Task: estimate the MN15-L result for CaInO2Br in C2/m.
Answer: electron effective mass 0.35 m₀